rev-vdW-DF2 gives Ta(CH3CH(CH2)CH3)I4 adsorbed on Al-terminated Al3Ta(110) (remark: some starts fell apart, so it may be short-lived) a smallest bond length between Ta of the adsorbate and Al of the surface of 2.80 Å, a shortest Ta_ads–Ta_surf distance of 2.85 Å, a smallest bond length between C of the adsorbate and Al of the surface of 2.07 Å, a smallest bond length between I of the adsorbate and Al of the surface of 2.65 Å, a d_Ta–C of the adsorbed species of 2.48 Å and a d_Ta–H of the adsorbed species of 2.18 Å.